Calculated properties

We ran HISS on a Ge3≡Ge• dangling bond near the GeO<sub>2</sub>/Ge(001) interface (1.5 Å into the Ge from interface 2, total charge 0, reaction: Ge• + HF → Ge-F + H) (remark: one path at one site in one model; the released atom ends up bonded, not free; not checked against measurements) and found that its final-state energy, E<sub>FS</sub>, with the bare neutral dangling bond and HF in the gas phase as the energy zero is 0.58 eV and its reaction energy from isolated reactants to isolated products is 1.69 eV. We ran LC-ωPBE on an As dangling bond, one As, one Ga and one In backbond, near the Al<sub>2</sub>O<sub>3</sub>/In<sub>0.5</sub>Ga<sub>0.5</sub>As(001) interface with As-terminated In<sub>0.5</sub>Ga<sub>0.5</sub>As (1.4 Å into the In0.5Ga0.5As from interface 2, the lower As-terminated (001) face of In0.5Ga0.5As against Al2O3, total charge 0, reaction: among the atoms of As• + HF, a step that breaks As-H and forms As-H) (remark: one path at one site in one model; the dangling bond's spin starts on another atom; the products have a lower arrangement; not checked against measurements) and found that its final-state energy, E<sub>FS</sub>, with the bare neutral dangling bond and HF in the gas phase as the energy zero is -1.66 eV.